- ClF$_3$ adsorbed at the bare (110) facet of GaAs, coverage 0.74 per nm², reacted: split into Cl (on As), F (on As) and 2 × F (on Ga), 3 Cl-F bonds opened: r2SCAN+rVV10 Bader net charge of the original adsorbate -2.75 e, shift in the local vacuum level above the surface upon adsorption 0.57 eV